DFT results

Within RPBE-D3//r²SCAN+rVV10, Si(OEt)4 adsorbed on Si(100)-(2×1), with one F on each dimer atom (coverage 0.85 per nm², reacted: split into SiC6H15O3F (with F from the surface, unbound) and C2H5O (on Si), 1 Si-O bond opened) (remark: not checked against measurements; other products may be lower) is found to have a reactive adsorption energy from the gas (negative if exothermic) of -0.78 eV.
An O atom (bonded to 1 In, 2 Ga and 1 Zn at 1.94 to 2.24 Å) in amorphous InGaZnO4 (defect-free, quenched sample 1) was studied in r²SCAN with semicore states (remark: such values missed their lab check; a learned potential made the glass), where its quadrupole coupling C_Q of ¹⁷O equals 2.40 MHz.